Cd3BeS4 (P-43m, #215), carriers: holes by full matrix elements in PBEsol, on HSE06's bands => hole mobility μh (full matrix elements) 12 cm²/(V s)
CaZnSiO4·H2O (Cc, #9) by r2SCAN+rVV10 => bulk modulus B 100 GPa